Compound  Symmetry  System  Theory  Result
InAg2  -  slab model of the (001) surface, ~12 Å slab cut parallel to {0001} of the hexagonal parent structure, with Sn occupying the outermost In sites  BEEF-vdW  density of states N(E) averaged over approximately EF ± 0.2 eV 0.327 states/eV per atom
Ga2Sn2Bi  I4/mmm  -  GGA-PBEsol  density of states N(E) averaged over approximately EF ± 0.2 eV 0.536 states/eV per atom
BaCuBiAs  P4/nmm  (100) surface, 10.9 Å film  r²SCAN  density of states N(E) averaged over approximately EF ± 0.2 eV 0.648 states/eV per atom
rhombohedral Nb5Ta2  R-3m  (10-11)-oriented surface, 7.9 Å thick film  r²SCAN+SOC  density of states N(E) averaged over approximately EF ± 0.2 eV 1.206 states/eV per atom
tetragonal Ir4LaB4  P4_2/n  (001)-oriented surface, 4.0 Å thick film  rev-vdW-DF2  density of states N(E) averaged over approximately EF ± 0.2 eV 0.414 states/eV per atom
Sc2CuS  Cmcm  (110) surface, 10.5 Å film  optB88-vdW  density of states N(E) averaged over approximately EF ± 0.2 eV 0.771 states/eV per atom
monoclinic NiGeP3  Cc  -  GGA-PBEsol  density of states N(E) averaged over approximately EF ± 0.2 eV 0.304 states/eV per atom; Hill shear modulus 62.50 GPa; Young's modulus E in the Hill approximation 159.1 GPa; Hill-averaged Poisson ratio 0.273; longitudinal sound velocity vl (polycrystalline) 6.492 km s⁻¹; transverse elastic wave velocity in the polycrystal 3.627 km s⁻¹
tetragonal AlPtLaSi2  I4mm  -  r²SCAN+SOC  density of states N(E) averaged over approximately EF ± 0.2 eV 0.321 states/eV per atom